compound  method  hydrostatic pressure coefficient of the energy gap [meV/GPa]  theoretical slope of E$_g$ versus the natural logarithm of volume [eV]  theoretical volume deformation potential of the minimum direct band gap [eV]  incompressibility K [GPa]
6H-Ba$_3$O$_9$Sb$_2$Zn  r²SCAN  73.2  -8.44  -8.44  115